{"formula": "antifluorite Mg2Ge", "sg": "Fm-3m", "case": "Ag substituting for Mg, 1 in 16", "xc": "PBEsol+D3(BJ)", "remark": "doubtful: the moment doesn't fit the electron count, so bands are partly filled on this k-mesh", "net magnetic moment of the simulation cell (spin only) [μ_B]": 0.778, "largest single-site spin moment (m_max) [μ_B]": 0.054}
{"formula": "InGa₇P₈", "sg": "I-4m2, tetragonal", "case": "substitutional Ge on the P site (next to 4 Ga), 1 in 16", "xc": "r²SCAN+D3(BJ)-ATM", "remark": "doubtful", "net magnetic moment of the simulation cell (spin only) [μ_B]": 0.130, "largest single-site spin moment (m_max) [μ_B]": 0.023}
{"formula": "stishovite (silicon(IV) oxide)", "sg": "P4₂/mnm, tetragonal", "case": "substitutional As on the Si site, 1 in 8", "xc": "DFT-LDA", "remark": "doubtful", "net magnetic moment of the simulation cell (spin only) [μ_B]": 0.499, "largest single-site spin moment (m_max) [μ_B]": 0.153}
{"formula": "silver tetracyanoborate (AgBC₄N₄)", "sg": "P-43m, cubic", "case": "substitutional Al on the Ag site, 1 in 4", "xc": "r2SCAN meta-GGA", "net magnetic moment of the simulation cell (spin only) [μ_B]": 2, "largest single-site spin moment (m_max) [μ_B]": 0.097}
{"formula": "monoclinic lanthanum orthoniobate", "case": "substitutional vanadium on the La site, 1 in 4", "xc": "PBEsol+SOC", "net magnetic moment of the simulation cell (spin only) [μ_B]": 1.998, "largest single-site spin moment (m_max) [μ_B]": 1.804, "maximum absolute site-resolved orbital moment m_orb [μ_B]": 0.040}
{"formula": "M-yttrium orthotantalate", "case": "substitutional Sn on the Y site, 1 in 4", "xc": "rMGGAC", "remark": "doubtful: the moment doesn't fit the electron count, so bands are partly filled on this k-mesh", "net magnetic moment of the simulation cell (spin only) [μ_B]": 0.624, "largest single-site spin moment (m_max) [μ_B]": 0.315}
{"formula": "β-bismuth tetratitanate", "case": "substitutional vanadium on the Ti site (site 2 of 2), 1 in 8", "xc": "LDA+U", "net magnetic moment of the simulation cell (spin only) [μ_B]": 1, "largest single-site spin moment (m_max) [μ_B]": 0.951}
{"formula": "copper(II) metasilicate (CuSiO₃)", "sg": "Pmma, orthorhombic", "case": "substitutional Cl on the O site (2-fold site), 1 in 18", "xc": "optPBE-vdW", "remark": "not the ground state; doubtful: the moment doesn't fit the electron count, so bands are partly filled on this k-mesh", "net magnetic moment of the simulation cell (spin only) [μ_B]": 3.523, "largest single-site spin moment (m_max) [μ_B]": 0.570}